First-principles data

When ZrIn<sub>31</sub>Sb<sub>32</sub> (#215) is calculated with r2SCAN+rVV10 (remark: the magnetic order is undecided), the magnetic moment per atom is 0.00 Bohr magnetons per atom.
We ran r2SCANh on LuIn<sub>8</sub>Ga<sub>16</sub>Al<sub>7</sub>O<sub>48</sub> (#5) and found that its magnetic moment per atom is 0.00 Bohr magnetons per atom.
When Pt<sub>5</sub>ZnAs (#123) is calculated with DFT-r2SCAN, the magnetic moment per atom is 0.00 Bohr magnetons per atom.
We ran DFT-r2SCAN on Cu<sub>2</sub>B<sub>2</sub>TeS<sub>3</sub> (#5) and found that its magnetic moment per atom is 0.00 Bohr magnetons per atom.
When Co4Al3Si (P4/mmm) is calculated with DFT-r2SCAN, the magnetic moment per atom is 0.20 Bohr magnetons per atom.
When chalcopyrite cadmium silicon arsenide (#122) is calculated with r2SCAN+D4, the magnetic moment per atom is 0.00 Bohr magnetons per atom.
When actinium nitride (#186) is calculated with r2SCAN+rVV10, the magnetic moment per atom is 0.00 Bohr magnetons per atom.
When Ca<sub>5</sub>Al<sub>2</sub>Sb<sub>6</sub> (#55) is calculated with HSE06+D3, the magnetic moment per atom is 0.00 Bohr magnetons per atom.
When Rb<sub>2</sub>Pd<sub>3</sub>Se<sub>4</sub> (#70) is calculated with DFT-r2SCAN, the magnetic moment per atom is 0.00 Bohr magnetons per atom.
We ran DFT-r2SCAN on PbAs<sub>2</sub>O<sub>6</sub> (#162) and found that its magnetic moment per atom is 0.00 Bohr magnetons per atom.
When Ca<sub>7</sub>Ag<sub>16</sub>GaTe<sub>16</sub> (#164) is calculated with HSEsol, the magnetic moment per atom is 0.01 Bohr magnetons per atom.
We ran DFT-r2SCAN on M-gadolinium niobate and found that its magnetic moment per atom is 0.00 Bohr magnetons per atom.
We ran r2SCANh on FeVMoO7 (P-1) and found that its magnetic moment per atom is 0.00 Bohr magnetons per atom.
When tetratantalum hafnium pentacarbide (#87) is calculated with DFT-r2SCAN, the magnetic moment per atom is 0.00 Bohr magnetons per atom.
When strontium nitrate (#205) is calculated with DFT-r2SCAN, the magnetic moment per atom is 0.00 Bohr magnetons per atom.
When In2GeTe (R-3m) is calculated with r2SCAN+rVV10, the magnetic moment per atom is 0.00 Bohr magnetons per atom.